Calculated properties

We ran DFT-r2SCAN on the C(O)-Sr(Hf) complex in polar orthorhombic hafnia [Pca21] (charge +1, at a 3-fold site of O, C1 symmetry, local vibrational mode: the 2nd highest of 2, an asymmetric O-C-O stretch) (remark: its lab check passed, but had no case like this) and found that its harmonic wavenumber is 976 cm-1, its harmonic wavenumber (¹³C in place of ¹²C at the defect's C) is 951 cm-1 and its harmonic wavenumber (¹⁸O in place of ¹⁶O at an O 1.42 Å from the defect's C) is 962 cm-1. We ran r2SCAN+rVV10 on polar orthorhombic (Pca21) ZrO2 with Zn on 3.12% of the cation sites and compensating vacancies on 1.56% of the O sites ((111) film at -2% biaxial strain, one quasi-random Zr31ZnO63 cell, uniform polarization reversal with oxygen crossing the cation planes, through Pbcm) and found that its mean travel of the anions relative to the cations is 0.673 Å and its effective charge of an anion over its travel is -1.99 e. We ran rev-vdW-DF2 on Ga-site Si in free-standing GaTe single layer (remark: a lower bound, as the guest's own compounds aren't counted; not checked against measurements) and found that its formation energy when neutral (Ga-rich, with Si from diamond-structure Si) is 1.60 eV and its formation energy when neutral (Te-rich, with Si from diamond-structure Si) is 1.03 eV. We ran ωB97M-V//r2SCAN+rVV10 on MgCp2 adsorbed on Si(111), with one Cl on each top Si atom (coverage 0.87 per nm², intact) (remark: not checked against measurements) and found that its adsorption energy (negative if bound) is -0.47 eV. When a surface Ti atom (bonded to 8 Si, and to I of the adsorbate; level with the adsorbate-free surface's top heavy atom; one of 4 alike) beside reacted SiI4 (split into Si (on Si and Ti) and 4 × I (on Ti)) on bare C54-TiSi2(001) (coverage 0.64 per nm²) is calculated with r2SCAN ΔSCF on r2SCAN+rVV10 geometries (remark: its lab check passed, but had no case like this; the thin slab distorts; the surface is metastable, as it has a lower form; its calibration, in a metal, may not carry over; other products may be lower), the core-level Ti 2p3/2 binding energy (from the Fermi level, calibrated to one measured line) is 454.05 eV. We ran TASK on substitutional N on an O site near the amorphous Al2O3/amorphous InGa3Zn2O8 interface (1.8 Å into the amorphous Al2O3 from interface 1, at a site bonded to 2 Al + 1 Ga) (remark: one site in one model; the same calculation in HSE06 missed its lab check) and found that its transition level above valence band of amorphous InGa3Zn2O8 (0/-1) is 1.56 eV. When N(O) in periclase (magnesium oxide) (net spin 0 μB at charge +3 and 1 μB at charge +2) is calculated with DFT-HSE06 (remark: it has rearranged away from the named sites; a lower electronic state was found; one charge is never the lowest (negative U); the carrier changes its orbital on the way; one vibration describes it poorly; such barriers missed their lab check, and real ones can be far lower), the classical capture barrier from the configuration-coordinate curves (hole capture at charge +2) is 0.87 eV. We ran rev-vdW-DF2 on cyclo-CH2CH2CH2CH2CH2 adsorbed on Pt(111) (remark: this method missed its lab check) and found that its adsorption energy (negative if bound) is -0.64 eV and its formation energy (against CH4(g) and H2(g)) is 2.82 eV. We ran G0W0@ωB97X-D3(BJ)//ωB97X-D3(BJ) on gaseous ZrCl4(thf) (name: tetrachloro(tetrahydrofuran)zirconium) (remark: not checked against measurements) and found that its binding energy of occupied level 19 (counted from the highest, with levels of like energy grouped) is 20.9 eV, its binding energy of occupied level 20 (counted from the highest, with levels of like energy grouped) is 23.9 eV, its binding energy of occupied level 21 (counted from the highest, with levels of like energy grouped) is 24.2 eV, its binding energy of occupied level 22 (counted from the highest, with levels of like energy grouped) is 24.3 eV, its binding energy of occupied level 23 (counted from the highest, with levels of like energy grouped) is 24.8 eV and its binding energy of occupied level 24 (counted from the highest, with levels of like energy grouped) is 26.1 eV. We ran HISS on a substitutional vanadium impurity in cubic diamond (carbon) (net spin 0 μB at charge +1 and 1 μB at charge 0) (remark: such values missed their lab check) and found that its vertical emission energy if radiative (electron capture at charge +1) is 3.76 eV, its vertical photoionization energy (electron release from charge 0) is 4.88 eV, its vertical emission energy if radiative (hole capture at charge 0) is 1.14 eV and its vertical photoionization energy (hole release from charge +1) is 2.26 eV. When Fe(Si) in 3C-silicon carbide (3C polytype, charge +1, spin 1/2, about D2d symmetry, nucleus: Si with 4 C at 1.88 to 1.92 Å, 3.09 Å from the atom with the most spin, mean of 4 alike) is calculated with DFT-HSE06 (remark: the ground state is unsure; may be spin-contaminated), the net spin on the atom (in its Voronoi cell) is 0.010 electrons, the net s spin on the atom (in its PAW sphere) is 0.003 electrons, the net p spin on the atom (in its PAW sphere) is 0.007 electrons and the net d spin on the atom (in its PAW sphere) is -0.001 electrons. We ran r2SCAN ΔSCF on an O atom (neighbours Ga at 1.84 Å (which has 4 O), Zn at 2.00 Å (4 O), In at 2.07 Å (6 O)) in amorphous In-Ga-Zn-O (In:Ga:Zn = 1:2:1) (defect-free, quenched sample 6) (remark: not checked against measurements; a learned potential made the glass) and found that its core-level O 1s binding-energy shift (relative to its element's mean in the defect-free film) is -0.22 eV. We ran r2SCAN+rVV10 on a loss peak (mostly the O-H stretch of hydrogen-bonded OH bonded to Si; the higher in wavenumber of 2 such) in the infrared difference spectrum (after less before, reacting groups only, field normal to the surface, 20 cm-1 line width) of the step Hf-O-H* + AlMe3 → Hf-O-AlMe2* + CH4 (earlier: HfCl4 binds at O-H and loses Cl as HCl, then H2O replaces the grafted group's Cl with OH, releasing HCl (three times)) on (101) surface of α-cristobalite SiO2 with 4.9 Q³ silanols/nm² (1.6 nm² cell) (remark: such values missed their lab check in r2SCAN+rVV10; the product may have lower forms) and found that its harmonic wavenumber is 3359 cm-1. When Si2H6 adsorbed on Rh(111) precovered with 9.9 F per nm² (1.01 nm² cell) is calculated with optB88-vdW//rev-vdW-DF2 (remark: the same calculation in rev-vdW-DF2 missed its lab check on clean surfaces; it may split as it lands), the adsorption energy (negative if bound) is -1.94 eV. When R3m-phase InGaZnO4 doped on the Ga site at Sb/(Sb + Ga) = 25 at.% (3.1×10²¹ Sb atoms/cm³) (crystal with Ga and Zn in separate layers, periodic array of neutral dopants, at the undoped r2SCAN lattice, site symmetry m, no spin-orbit coupling) is calculated with DFT-r2SCAN (remark: not checked against measurements), the shift of the valence band edge on doping (aligned at the host's cores) is -0.032 eV, the spectral weight kept by the valence band edge is 79 %, the share of the valence band edge on Sb is 2.0 %, the shift of the conduction band edge on doping (aligned at the host's cores) is 0.929 eV, the spectral weight kept by the conduction band edge is 63 % and the share of the conduction band edge on Sb is 9.6 %. When zinc-doped Hf0.5Zr0.5O2 in the polar Pca2_1 phase, Zn on 3.12% of cation sites with compensating V_O on 1.56% of O sites ((001) film at +2% biaxial strain, one quasi-random Zr16Hf15ZnO63 cell, uniform polarization reversal through the tetragonal structure) is calculated with HSE06 on r2SCAN+rVV10 geometries (remark: not checked against measurements; the band's highest image may be no saddle; the tetragonal structure is no minimum here, so the path may pass by others), the switching barrier is 45.5 meV per formula unit.